Simulation summary

r2SCAN+rVV10 predicts that PtZnSn (space group F-43m) has a volume of 19.3 Å^3/atom.
r2SCAN+rVV10 gives GeBrF7 (space group Amm2) a density of 3.42 g/cc, an energy above the convex hull of competing phases of 61 meV per atom and a cohesive energy (E_coh) of 3.12 eV/atom.